Formula, Space group, Theory, Remark, Direct optical absorption onset E_onset at 1 μm⁻¹ [eV], Theoretical excess of the optical onset over the energy gap [eV], Direct optical absorption onset E_onset at 10 μm⁻¹ [eV], Direct optical absorption coefficient α at λ = 589 nm [per μm], "Ideal solar cell efficiency η (thickness L = 0.5 μm, direct absorption) [%]"
SmYO2(O2), Cm, r2SCAN shifted to the HSE06 gap, 4f levels left out, 5.84, 0.30, 5.92, 0.00, 0.0
K6Co2O7, P2_1/c, r2SCAN+U shifted to the HSE06 gap, -, 3.23, 0.00, 3.27, 0.00, 2.5
Cs2ReBr5Cl, I4mm, r2SCAN+rVV10 shifted to the HSE06 gap, -, 3.07, 0.27, 3.13, 0.00, 2.5
Tl2MnF4, I4/mmm, r2SCAN+U shifted to the HSE06 gap, -, 4.10, 0.60, 5.24, 0.00, 0.2